Calculated properties

| compound | system | method | remark | result |
|---|---|---|---|---|
| β-Si3N4(0001) with 6.0 NH2 and 6.0 NH per nm² | N atom (in C4H14N3Zr; bonded to 2 C and Zr; one of 2 alike) of the adsorbed product of the step N-Zr(NMe2)3* + NH3 → N-Zr(NH2)(NMe2)2* + HNMe2 (earlier: Zr(NMe2)4 binds at N-H and loses NMe2 as HNMe2), coverage 0.67 per nm² | r2SCAN ΔSCF on r2SCAN+rVV10 geometries | not checked against measurements; the product may have lower forms | N 1s XPS chemical shift referenced to nitrogen bonded to 2 C and Zr in gaseous tetrakis(dimethylamido)zirconium(IV) -1.71 eV; nitrogen 1s binding-energy shift due to initial-state effects, relative to N bonded to 2 C and Zr in an isolated TDMAZr molecule -0.92 eV; final-state (screening) part of the N 1s shift (relative to N bonded to 2 C and Zr in gaseous Zr(NMe2)4) -0.79 eV |
| amorphous SiO2 with 4.1 OH per nm² | N atom (in C4H13N2Si; bonded to 2 C and Si; accepting an H bond from O) of the adsorbed product of the step O-H* + SiH(NMe2)3 → O-SiH(NMe2)2* + HNMe2, coverage 0.69 per nm² | HSE06 ΔSCF on r2SCAN+rVV10 geometries | not checked against measurements; one small patch, and a learned potential made the glass; the surface is metastable, as it has a lower form; the product may have lower forms | ΔBE(N 1s) vs. N bonded to 2 C and Si in SiH(NMe2)3(g) 0.89 eV |
| Ru(0001) slab with H adatoms in threefold fcc sites at full monolayer coverage | N atom (bonded to H, 2 C and Hf) of intact adsorbed Hf(NMe2)4, adsorbed at a surface density of 0.99 × 10¹⁴ per cm² | RPBE ΔSCF on r2SCAN+rVV10 geometries | not checked against measurements; partly dissociated, with a bond stretched by over 18%; a bond of the surface opens | BE(N 1s) + Φ(adsorbate-free surface) − BE(N 1s, N bonded to 2 C and Hf in Hf(NMe2)4 gas) 1.22 eV |
| gallium nitride | pair made of Sn on the Ga site and the N self-interstitial, charge 0, atom: N with 1 N at 1.57 Å, 2 Ga at 1.83 to 2.00 Å and 1 Sn at 2.08 Å, part of the defect | PBEsol ΔSCF on r2SCAN geometries | such values missed their lab check | EB(N 1s) − EB(N 1s, perfect crystal) -0.31 eV |
| bare (111)-oriented copper surface | N atom (bonded to H, and to 3 Cu of the surface) of intact adsorbed NH, adsorbed at a surface density of 1.14 × 10¹⁴ per cm² | PBEsol ΔSCF on r2SCAN+rVV10 geometries | not checked against measurements | XPS chemical shift of N 1s vs. N bonded to 3 H in NH3(g) (adsorbate-free surface work function added) -3.96 eV |
| clean RuAl(110) | N atom (bonded to 2 C and Al, and to Ru of the surface; one of 2 alike) of intact adsorbed Al(NMe2)3, adsorbed at a surface density of 1.00 × 10¹⁴ per cm² | r2SCAN ΔSCF on r2SCAN+rVV10 geometries | not checked against measurements | core-level N 1s binding-energy shift (relative to N bonded to 2 C and Al in gaseous Al(NMe2)3, after adding the adsorbate-free surface's work function) -0.13 eV; initial-state part of the N 1s shift (relative to N bonded to 2 C and Al in gaseous Al(NMe2)3, after adding the adsorbate-free surface's work function) 2.34 eV; final-state (screening) part of the N 1s shift (relative to N bonded to 2 C and Al in gaseous Al(NMe2)3, after adding the adsorbate-free surface's work function) -2.47 eV |
| zinc oxide | pair made of Al on the Zn site and N on the O site, charge 0, atom: N with 1 Al at 1.81 Å and 3 Zn at 1.94 to 1.95 Å, part of the defect | r2SCAN ΔSCF | such values missed their lab check | N 1s core-level binding energy shift relative to substitutional N on the O site in charge state -1 0.72 eV; initial-state component of the N 1s XPS chemical shift, referenced to nitrogen substituting for oxygen in the -1 charge state 0.45 eV; core-hole screening contribution to the N 1s binding-energy shift with respect to substitutional N_O with charge -1 0.27 eV |
| hydroxylated monoclinic HfO2(-111), with 2.3 terminal OH and 2.3 bridging OH per nm² | N atom (bonded to C and N, and to Hf of the surface) of intact adsorbed 1,2,4-triazole, coverage 0.76 per nm² | HSE06 ΔSCF on r2SCAN+rVV10 geometries | not checked against measurements | core-level N 1s binding-energy shift (relative to N bonded to C and N in gaseous triazole) -0.35 eV |
| bare (111)-oriented iridium surface | N atom (bonded to 2 C and Ta; N-C 1.45 to 1.47 Å, N-Ta 2.06 Å) of intact adsorbed Ta(NMe2)5, adsorbed at a surface density of 0.98 × 10¹⁴ per cm² | RPBE ΔSCF on r2SCAN+rVV10 geometries | not checked against measurements; partly dissociated, with a bond stretched by over 18% | core-level N 1s binding-energy shift (relative to N bonded to 2 C and Ta in gaseous Ta(NMe2)5, 1.44, 1.45 and 2.03 Å from its heavy neighbours, after adding the adsorbate-free surface's work function) 0.42 eV |
| bare (110)-oriented tungsten surface | N atom (bonded to H, N and C, and to W of the surface) of intact adsorbed 1,2,4-triazole, adsorbed at a surface density of 0.88 × 10¹⁴ per cm² | RPBE ΔSCF on r2SCAN+rVV10 geometries | not checked against measurements | core-level N 1s binding-energy shift (relative to N bonded to H, C and N in gaseous triazole, after adding the adsorbate-free surface's work function) -2.30 eV |
| bare (111)-oriented rhodium surface | N atom (bonded to 3 F, and to Rh of the surface) of intact adsorbed NF3, adsorbed at a surface density of 1.01 × 10¹⁴ per cm² | r2SCAN ΔSCF on r2SCAN+rVV10 geometries | not checked against measurements; at best metastable, as a reacted form is lower | XPS chemical shift of N 1s vs. N bonded to 3 F in NF3(g) (adsorbate-free surface work function added) -4.36 eV; initial-state N 1s CLS vs N bonded to 3 F in NF3(g), after adding Φ of the adsorbate-free surface 1.22 eV; relaxation contribution to the N 1s chemical shift relative to N bonded to 3 F in the free NF3 molecule, after addition of the adsorbate-free substrate's work function -5.58 eV |
| Si3N4 on the polar faces of GaN | N atom (bonded to 4 Ga at 1.94 to 1.97 Å; 5.9 Å into the GaN from the interface at the N face (000-1) of GaN) in a stack | PBEsol ΔSCF on HSE06 geometries | atoms' shifts narrowly missed their lab check; one small model of the interface | ΔBE(N 1s) vs. the GaN interior mean 0.01 eV; initial-state contribution to the N 1s core-level shift relative to the mean line inside the GaN 0.01 eV; ΔBE(N 1s) from final-state screening (vs. GaN interior average) 0.00 eV |